Computed values

α-quartz SiO2 (P3221), interstitial Si, charge +2, C1 symmetry, local vibrational mode: the 2nd highest of 3 found about its light atoms, mostly of atoms other than the defect's Si, in a phonon gap; PBEsol at r2SCAN's lattice (remark: its lab check passed, but had no case like this; further local modes may be missing); wave number within the harmonic approximation 978 cm⁻¹
otherwise H-passivated Si(001)-(2×1) surface, band of the rock of CH3 bonded to Si (mixed with the wag of SiH2 bonded to C and Ge; Si-C stretch of CH3 bonded to Si; the lower in wavenumber of 2 such; one mode per cell) at the reacting site after the step SiH3CH3(g) → SiH2CH3* + H* (at the two atoms of one dimer (bare Ge and bare Ge)), A_cell = 2.4 nm²; rev-vdW-DF2 (remark: the product may have lower forms); wave number (harmonic) 653 cm⁻¹
InP(100)-(2×2), ending in P dimers with one H each, band of the P-H stretch of PH bonded to two In and P (4 modes per cell), A_cell = 1.4 nm²; r2SCAN+rVV10; harmonic vibrational frequency (intensity-weighted average) 2391 cm⁻¹; anharmonic vibrational frequency in the Morse approximation 2297 cm⁻¹; ω_harm (D in place of H) 1717 cm⁻¹
4H-silicon carbide (P63mc, #186), C-As pair (C_Si–As_Si), 4H polytype, charge +1, C1 symmetry, local vibrational mode: the 2nd highest of 6 found about its light atoms, mostly of atoms other than the defect's C, in a phonon gap; HSE06 at r2SCAN's lattice (remark: its lab check passed, but had no case like this; the defect has a further local mode, which wasn't calculated); wave number within the harmonic approximation 722 cm⁻¹
hydroxylated bixbyite In2O3(111), with 3.4 bridging OH per nm², band of the bend of OH bonded to three In (the lower in wavenumber of 2 such; one mode per cell) at the reacting site after the step O-H* + MoO2Cl2 → O-MoO2Cl* + HCl, 1.8 nm² cell; r2SCAN+rVV10 (remark: such values missed their lab check in r2SCAN+rVV10; the product may have lower forms); wave number (harmonic) 573 cm⁻¹; ω_harm (D in place of H) 442 cm⁻¹
ZnSe (zinc selenide), H-vacancy pair (H_i–V_Se), charge +1, C2v symmetry, local vibrational mode: the 3rd highest of 3, a bend or wag of H across its bonds to Zn and Zn; r²SCAN; wave number within the harmonic approximation 620 cm⁻¹; harmonic mode frequency ω (64-site supercell, Brillouin zone sampled at one point) 629 cm⁻¹; wavenumber ν̃ in the harmonic approximation for ²H on the defect's H site 441 cm⁻¹
GaN (gallium nitride), Zn-B pair (Zn_Ga–B_Ga), charge -1, C1 symmetry, local vibrational mode: the 3rd highest of 8; PBEsol at r2SCAN's lattice (remark: may lie within the host's longitudinal optical band); wave number within the harmonic approximation 734 cm⁻¹
hydroxylated m-HfO2(-111) surface (OH coverage: 2.3 nm⁻² terminal, 2.3 nm⁻² bridging), band of the Mo-Cl stretch of Cl bonded to Mo (mixed with the skeletal bend at Hf bonded to seven O; 2 modes per cell) at the reacting site after the step O-H* + MoO2Cl2 → O-MoO2Cl* + HCl, A_cell = 1.3 nm²; rev-vdW-DF2 (remark: such values missed their lab check in r2SCAN+rVV10; the product may have lower forms; less sure, as it couples to atoms that were held); harmonic vibrational frequency (intensity-weighted average) 404 cm⁻¹